Simulation summary

According to DD-PBE0 on HSE06 geometries, Co substituting for La (CoLa) in hexagonal lanthanum oxide (charge +2, spin 3, about Cs symmetry, nucleus: La with 7 O at 2.32 to 2.77 Å, 3.39 Å from the atom with the most spin) (remark: hardly checked against measurements for such a metal; a lower, rearranged state exists; the isotropic part lacks core polarization) has an isotropic ¹³⁹La hyperfine coupling a of 6.25 MHz and an axial ¹³⁹La hyperfine coupling b (A∥ = a + 2b) of 1.56 MHz.